Calculated properties

optB88-vdW//rev-vdW-DF2 run on adsorbed CH2CCH on the Si-terminated (011) facet of IrSi (axes chosen so that b < a < c) (remark: the same calculation in rev-vdW-DF2 missed its lab check) finished: formation energy (reference species: CH4(g), H2(g)) = 3.69 eV
transition-state theory with Eckart tunneling on ωB97M-V//ωB97X-D3(BJ) run on gas-phase ligand exchange WH2Cp2 + AlH3 → WH3Cp + AlH2Cp (remark: not checked against measurements; in ωB97M-V at 300 °C it's limited by the products' separation, so only an upper bound; a ground state's spin is unsure; one step's saddle wasn't found in DFT; needs a change of spin, so may be far slower; strong spin-orbit coupling is left out) finished: log10 per-collision reaction probability (singlet PES, HPL, 100 °C) = -29.0, log10 per-collision reaction probability (singlet PES, HPL, 200 °C) = -21.9, log10 per-collision reaction probability (singlet PES, HPL, 300 °C) = -17.3, log10 per-collision reaction probability (singlet PES, HPL, 400 °C) = -14.0
r2SCAN run on amorphous 1:3:2 indium-gallium-zinc oxide, Zn atom (bonded to 4 O; 2.81 Å from the defect) at interstitial H (charge -1; as a hydroxyl; nearest metals Ga at 2.3 Å, Zn at 2.5 Å, Ga at 2.8 Å, Zn at 2.8 Å and Ga at 2.9 Å) (remark: not checked against measurements; a learned potential made the glass; metals trap two of the electrons, and in HSE06 such forms are almost never as stable as charge +1; without the cell's charged background, about 0.2 eV higher per unit of positive charge; with the core hole its sign may differ) finished: initial-state Zn 1s core-level binding energy shift relative to the Zn average in the defect-free film = -0.03 eV, Zn 1s BE shift (initial state only, same atom, defective minus pristine) = 0.01 eV
HSE06-D3(BJ) on r²SCAN+rVV10 geometries run on bilayer of WSSe (S-W-Se from the bottom) on WSe2 midway between AbA BcB and AbA CaC stacking, stacking listed bottom to top, anions in uppercase, layers strained to a common in-plane lattice constant (remark: not checked against measurements) finished: electrostatic potential offset between vacuum plateaus (top minus bottom) = 697.6 mV